optB88-vdW run on ordered W0.5Mo0.5Al (#47) finished: electronic density of states near the Fermi level (within about 0.2 eV) = 0.652 states/eV per atom
DFT (LDA) run on Co4AlIn2Ge (#47), +1.5% (001) biaxial strain finished: electronic density of states near the Fermi level (within about 0.2 eV) = 0.548 states/eV per atom, electron spin polarization in an energy window around E_F = 25.26 %, maximum site-projected spin moment = 0.606 μB
rVV10 run on 1T-titanium(IV) sulfide, [1-100]–[11-20] shear strain: +3.6% finished: electronic density of states near the Fermi level (within about 0.2 eV) = 0.154 states/eV per atom, average electron speed at the Fermi level = 2.520 10⁵ m/s, strain energy = 4.165 meV/atom, τ = 1.916 GPa
DFT (LDA) run on LuAuGe (#186), -1% strain applied along the [1-100] axis finished: electronic density of states near the Fermi level (within about 0.2 eV) = 0.213 states/eV per atom
HISS run on AgLa2Y (#119) (remark: doubtful: the average over energy may be far from the value at the Fermi level itself, and can even change the other way) finished: electronic density of states near the Fermi level (within about 0.2 eV) = 1.321 states/eV per atom
DFT (r2SCAN) run on ScAuCu (#63), in the ScNiCu lattice finished: electronic density of states near the Fermi level (within about 0.2 eV) = 0.459 states/eV per atom, directionally averaged bare plasma frequency = 5.108 eV, ⟨ρλ⟩ (orientational average) = 11.95 10⁻¹⁶ Ω m²
SG4 run on VMnGa2 (#216) finished: electronic density of states near the Fermi level (within about 0.2 eV) = 0.177 states/eV per atom, average electron speed at the Fermi level = 2.196 10⁵ m/s
r2SCAN-L run on La2PtAl3 (R-3m) finished: electronic density of states near the Fermi level (within about 0.2 eV) = 0.529 states/eV per atom
BEEF-vdW run on Ba4PO (#10) finished: electronic density of states near the Fermi level (within about 0.2 eV) = 0.901 states/eV per atom
hybrid DFT (HSE06) run on Ti2Si2TeSe (#99), in the Zr2Si2TeSe lattice (remark: doubtful: a control may not isolate what it is meant to, or may not be quite as described) finished: electronic density of states near the Fermi level (within about 0.2 eV) = 0.165 states/eV per atom
HISS run on InCdVBr6 (#149), in the InMnVBr6 lattice finished: electronic density of states near the Fermi level (within about 0.2 eV) = 0.058 states/eV per atom, electron spin polarization in an energy window around E_F = -76.15 %, maximum site-projected spin moment = 2.689 μB
DFT (LDA) run on Nb3As (#223) finished: electronic density of states near the Fermi level (within about 0.2 eV) = 0.552 states/eV per atom
hybrid DFT (HSE06) run on NiAgTe (#129), in the NiCuTe lattice finished: electronic density of states near the Fermi level (within about 0.2 eV) = 0.293 states/eV per atom
hybrid DFT (HSE06) run on IrAl4 (#166) finished: electronic density of states near the Fermi level (within about 0.2 eV) = 0.353 states/eV per atom
DFT (PBEsol) run on Ir5RhSi4 (#12), +3.6% (001) biaxial strain finished: electronic density of states near the Fermi level (within about 0.2 eV) = 0.242 states/eV per atom, strain energy = 54.33 meV/atom, average in-plane stress (tensile positive) = 16.26 GPa
WC run on hexagonal WC (P-6m2), +2.4% uniaxial strain along [0001] finished: electronic density of states near the Fermi level (within about 0.2 eV) = 0.137 states/eV per atom
LAK run on Ir2Rh (#71), in the Ir2Ni lattice finished: electronic density of states near the Fermi level (within about 0.2 eV) = 0.839 states/eV per atom, average electron speed at the Fermi level = 6.038 10⁵ m/s
DFT (LDA) run on ZrTaSi (#129) finished: electronic density of states near the Fermi level (within about 0.2 eV) = 0.450 states/eV per atom
DFT (r2SCAN) run on HfNb5Pd2 (#71), +2% (100) biaxial strain finished: electronic density of states near the Fermi level (within about 0.2 eV) = 1.048 states/eV per atom, strain energy = 4.899 meV/atom, average in-plane stress (tensile positive) = 2.361 GPa
DFT (r2SCAN) run on MgNdPtGe2 (#119) finished: electronic density of states near the Fermi level (within about 0.2 eV) = 0.763 states/eV per atom, electron spin polarization in an energy window around E_F = 64.55 %, maximum site-projected spin moment = 3.202 μB
DFT (LDA) run on InAu2Sb (R-3m), +1.6% uniaxial strain along [1-100] (remark: doubtful: it relaxed to a cell whose proportions differ from the given one's by over 8%) finished: electronic density of states near the Fermi level (within about 0.2 eV) = 0.396 states/eV per atom, average electron speed at the Fermi level = 11.25 10⁵ m/s, strain energy = 0.460 meV/atom, uniaxial stress (tension positive) = 0.316 GPa
DFT (r2SCAN) run on MoAu3Zn2 (#123), in the MoRh3Zn2 lattice finished: electronic density of states near the Fermi level (within about 0.2 eV) = 0.398 states/eV per atom, directionally averaged bare plasma frequency = 6.765 eV, free-carrier plasma energy in the ab plane = 7.394 eV, unscreened plasma frequency along c = 5.286 eV, ⟨ρλ⟩ (orientational average) = 9.158 10⁻¹⁶ Ω m², ab-plane ρ × λ = 8.010 10⁻¹⁶ Ω m²
DFT (r2SCAN) run on MnFe2Al3 (#123), pressure: 8 GPa finished: electronic density of states near the Fermi level (within about 0.2 eV) = 0.789 states/eV per atom, electron spin polarization in an energy window around E_F = -67.17 %, maximum site-projected spin moment = 2.690 μB
rSCAN run on Re3SnGe2 (#191), in the Mn3SnGe2 lattice finished: electronic density of states near the Fermi level (within about 0.2 eV) = 0.678 states/eV per atom